formula	symmetry	system	functional	result
BiTi$_{4}$N$_{2}$S	P$\bar{6}$m2, no. 187	zirconium-on-titanium substitution (site 1 of 2), site fraction 1/16	r2SCAN+SOC	N(E) within ~0.4 eV of E$_{F}$ 0.496 states/eV per atom
Ga$_{6}$Nb$_{12}$BC$_{5}$	P$\bar{3}$1m, no. 162	-	revTPSS	N(E) within ~0.4 eV of E$_{F}$ 0.395 states/eV per atom
Ga$_{3}$PtMg	I4mm, no. 107	lithium-on-magnesium substitution, 11.1% Li doping	PBEsol	N(E) within ~0.4 eV of E$_{F}$ 0.337 states/eV per atom
VMoO5	P4/n	Mn substituting for Mo, 1 in 4	r2SCAN	N(E) within ~0.4 eV of E$_{F}$ 0.144 states/eV per atom; spin polarisation in the vicinity of the Fermi level -38.28 %; net magnetic moment of the simulation cell (spin only) 3 μ_B; maximum atom-resolved spin moment 2.977 μ_B
ZrY$_{2}$CaAs$_{4}$	P2/m, no. 10	sodium-on-calcium substitution, site fraction 1/4	r2SCAN	N(E) within ~0.4 eV of E$_{F}$ 0.220 states/eV per atom
CuNi$_{2}$Co$_{7}$	P3m1, no. 156	-	HSE06	N(E) within ~0.4 eV of E$_{F}$ 0.347 states/eV per atom; spin polarisation in the vicinity of the Fermi level -38.84 %; maximum atom-resolved spin moment 2.086 μ_B
Mg2FePd9	P4/mmm	-	PBEsol	N(E) within ~0.4 eV of E$_{F}$ 0.870 states/eV per atom; spin polarisation in the vicinity of the Fermi level -12.89 %; maximum atom-resolved spin moment 3.219 μ_B
Al$_{3}$PdZr$_{3}$Ge$_{2}$	P31m, no. 157	zinc-on-germanium substitution, site fraction 1/6	HSE06	N(E) within ~0.4 eV of E$_{F}$ 0.473 states/eV per atom